DFT results

formula & symmetry & functional & elastic Debye temperature [K] \\
\hline
TiGe3C4 & P3m1 & DFT-PBEsol & 617.5 \\